Computed values

formula & case & method & remark & segregation energy from the eighth atomic layer to the top atomic layer (negative if favourable) [eV] & segregation energy from the eighth atomic layer to the second atomic layer (negative if favourable) [eV] & segregation energy from the eighth atomic layer to the third atomic layer (negative if favourable) [eV] & segregation energy from the eighth atomic layer to the fourth atomic layer (negative if favourable) [eV] & segregation energy from the eighth atomic layer to the top atomic layer, with that site's H gone to the gas as ½ H2 (negative if favourable) [eV] \\
\hline
H-covered Ge(111) & neutral In atom on Ge's site, 1.25 nm² cell & r²SCAN+rVV10 & this method missed its lab check & 0.10 & -0.02 & -0.07 & 0.01 & 0.11 \\